Simulation summary

CaRu2Si4Sr (space group No. 6) by r2SCAN => mean Bader charge (Sr) 1.32 e, mean Bader charge (Ca) 1.38 e, mean Bader charge (Ru) -1.21 e, mean Bader charge (Si) -0.07 e
Ag5F6K (space group No. 12) by r2SCAN => mean Bader charge (K) 0.87 e, mean Bader charge (Ag) 0.74 e, mean Bader charge (F) -0.76 e
Br3ClI4Rb8 (space group No. 166) by r²SCAN+rVV10 => mean Bader charge (Rb) 0.83 e, mean Bader charge (I) -0.81 e, mean Bader charge (Br) -0.84 e, mean Bader charge (Cl) -0.87 e
Bi6In2Sr5 (space group No. 55) by r²SCAN+rVV10 => mean Bader charge (Sr) 1.38 e, mean Bader charge (In) 0.15 e, mean Bader charge (Bi) -1.20 e
Li3LaPo3 (space group R-3) by r²SCAN+rVV10 => mean Bader charge (Li) 0.88 e, mean Bader charge (La) 1.68 e, mean Bader charge (Po) -1.44 e
CuPd4Zn3 (space group No. 139) by r2SCAN => mean Bader charge (Pd) -0.42 e, mean Bader charge (Cu) 0.20 e, mean Bader charge (Zn) 0.49 e
BiPdYb (space group No. 216) by r²SCAN+rVV10 => mean Bader charge (Yb) 1.50 e, mean Bader charge (Pd) -0.99 e, mean Bader charge (Bi) -0.50 e
Ag5S7Si2 (space group No. 9) by r2SCAN => mean Bader charge (Ag) 0.48 e, mean Bader charge (Si) 2.66 e, mean Bader charge (S) -1.10 e